Computed values

Ga vacancy near the interface of Si3N4 on the polar faces of Al0.25Ga0.75N, depth 3.2 Å into Al0.25Ga0.75N from interface 1 (metal-face Al0.25Ga0.75N(0001)/Si3N4 interface), bonded to 4 N | HISS (remark: one site in one model; a metastable level in HSE06; a broken-symmetry spin state; the same calculation in HSE06 missed its lab check) | energy of the +1/0 transition level relative to the valence-band edge of Al0.25Ga0.75N: 1.48 eV
nitrogen on the oxygen site near the Al2O3/Al0.25Ga0.75N(0001) interface, a-Al2O3/Al0.25Ga0.75N(0001) Ga-face, interface 1, 4.7 Å into the a-Al2O3, site bonded to 3 Al | TASK (remark: one site in one model; the glass itself may hold the carrier; the same calculation in HSE06 missed its lab check) | energy of the 0/-1 transition level relative to the valence-band edge of Al0.25Ga0.75N: 0.67 eV
N on O's site near the interface of SiO2 on the polar faces of Al0.25Ga0.75N, 5.5 Å into the amorphous SiO2 from interface 2, the N face, (000-1), of Al0.25Ga0.75N against SiO2, at a site bonded to 2 Si | DFT-r2SCAN (remark: one site in one model; the same calculation in HSE06 missed its lab check) | energy of the +1/0 transition level relative to the valence-band edge of Al0.25Ga0.75N: 1.66 eV